Calculated properties

formula & system & theory & remark & IR intensity per cell with the field normal to the surface [km/mol] \\
\hline
amorphous SiO2 with 4.1 OH per nm² & band of the symmetric Si-O stretch of O bonded to C and Si (mixed with the symmetric Si-O stretch of O bonded to two Si; one mode per cell) at the reacting site after the step O-H* + SiPh(OMe)3 → O-SiPh(OMe)2* + MeOH, 1.5 nm² cell & r²SCAN+rVV10 & not checked against measurements; one small patch, and a learned potential made the glass; the product may have lower forms & 0.4 \\
2×1-reconstructed (100) face of silicon with one hydrogen atom chemisorbed on every dimer atom & band of the antisymmetric Si-C stretch of CH3 bonded to Si (mixed with the rock of CH3 bonded to Si; one mode per cell) at the reacting site after the step Si-H* + SiMe3Cl → Si-SiMe3* + HCl, lateral cell size 1.2 nm² & PBEsol & not checked against measurements; the product may have lower forms & 0.0 \\